Simulation summary

- IrNiZn6 (Pmm2): MACE-MPA-0 (machine-learned potential) (remark: without LO-TO splitting) highest zone-center phonon frequency 213 cm-1